alpha-Ti (P63/mmc) / PBEsol / mean density of states in a window of roughly ±0.2 eV centred on EF: 1.068 states/eV per atom / mean Fermi speed: 2.742 10⁵ m/s / G_VRH: 45.08 GPa / VRH Young's modulus: 120.1 GPa / total-energy difference E − E_P6/mmm: 13.30 meV/atom / Hill-averaged Poisson ratio: 0.332; vs experiment: shear modulus 45 GPa, Young's modulus 115.7 GPa (293 K), Poisson's ratio 0.33 (α (hcp), 293 K)